Li2AgInCl6 [R3, no. 146] by PBEsol → static permittivity 10.5